Computed values

When orthorhombic MoN2Ti in Imm2 is calculated with r2SCAN meta-GGA, the longest Ti bond length in the first coordination shell is 2.172 Å.

We ran DFT (PBEsol) on C54 Si2Ti (under 6 GPa pressure) and found that its longest Ti bond length in the first coordination shell is 2.711 Å and its relative volume change is -3.595 %.